compound  symmetry  method  remark  ΔHf [eV/atom]
AgNiCu2  #8  PBE  doubtful: it includes the strain energy of another functional's geometry  0.15
SrCaW2S6  P4/mmm  SevenNet-l3i5 (machine-learned potential)  doubtful: it relaxed to a cell whose proportions differ from the given one's by over 8%  -0.76